Simulation summary

LAK run on Ge₃HfSi₂N₈ in No. 5 (remark: doubtful: it includes the strain energy of another functional's geometry) finished: formation energy referenced to the C2 phases of Ge₃Si₃N₈ and Ge₃Hf₃N₈ = 29.78 meV atom⁻¹